1. wurtz-stannite ZnCu2SiS4, point defect Si_Zn: r2SCAN with HSE06 band edges transition level above valence band (+2/+1) 0.91 eV, transition level below conduction band (+2/+1) 1.76 eV, transition level above valence band (+1/0) 1.09 eV, transition level below conduction band (+1/0) 1.57 eV, transition level above valence band (0/-1) 2.29 eV, transition level below conduction band (0/-1) 0.38 eV
2. ordered Mg0.25Zn0.75Se [P-43m, no. 215], point defect N_Se: r2SCAN with HSE06 band edges (remark: further charges may be stable) transition level above valence band (0/-1) 0.26 eV, transition level below conduction band (0/-1) 2.37 eV
3. zinc-blende AlAs [F-43m], As vacancy: r2SCAN meta-GGA transition level above valence band (+3/+1) 0.07 eV, transition level above valence band (+1/-1) 1.13 eV
4. NaP [P212121, no. 19], point defect Ge_P, 4a position with (x, y, z) = (0.15, 0.18, 0.12): HSE06 hybrid DFT transition level above valence band (+1/0) 0.18 eV, transition level below conduction band (+1/0) 1.37 eV, transition level above valence band (0/-1) 0.61 eV, transition level below conduction band (0/-1) 0.94 eV
5. Bi2O2Se [C2/c, no. 15], point defect Se_Bi: r2SCAN+rVV10 with HSE06 band edges transition level above valence band (+1/-1) 1.03 eV, transition level below conduction band (+1/-1) 0.58 eV
6. Ca6HfO8 [Fm-3m], interstitial O: r2SCAN with HSE06 band edges transition level above valence band (+1/0) 1.01 eV, transition level below conduction band (+1/0) 4.83 eV, transition level above valence band (0/-1) 3.25 eV, transition level below conduction band (0/-1) 2.60 eV, transition level above valence band (-1/-2) 4.08 eV, transition level below conduction band (-1/-2) 1.77 eV
7. ZnBa2N2 [I4/mmm, no. 139], point defect O_N: r2SCAN with HSE06 band edges (remark: further charges may be stable) transition level above valence band (+1/0) 1.26 eV, transition level below conduction band (+1/0) 0.01 eV
8. beta-aluminum titanate [Cmcm], Tb substitutional on Ti: r2SCAN with HSE06 band edges (remark: further charges may be stable; 4f levels left out) transition level above valence band (+3/0) 1.19 eV, transition level below conduction band (+3/0) 3.56 eV, transition level above valence band (0/-1) 1.44 eV, transition level below conduction band (0/-1) 3.31 eV
9. MgCsH3 [R-3m, no. 166], point defect Cu_Mg, 6c lattice site at (0, 0, 0.38) in reduced coordinates: HSE06 hybrid DFT (remark: further charges may be stable) transition level above valence band (+3/+2) 0.55 eV, transition level below conduction band (+3/+2) 3.12 eV, transition level above valence band (+2/+1) 0.64 eV, transition level below conduction band (+2/+1) 3.03 eV, transition level above valence band (+1/-1) 2.34 eV, transition level below conduction band (+1/-1) 1.34 eV
10. wolframite TaInO4 [P2/c, no. 13], point defect In_Ta: r2SCAN with HSE06 band edges (remark: further charges may be stable) transition level above valence band (-1/-2) 1.80 eV, transition level below conduction band (-1/-2) 3.50 eV
11. Ag2HgGeS4 [I-42m], Ge on Hg's site: r2SCAN with HSE06 band edges (remark: further charges may be stable) transition level above valence band (+2/0) 0.58 eV, transition level below conduction band (+2/0) 0.64 eV
12. MgRbAsI6 [P312, no. 149], point defect Mg_As: HSE06 hybrid DFT (remark: further charges may be stable) transition level above valence band (0/-1) 0.62 eV, transition level below conduction band (0/-1) 2.60 eV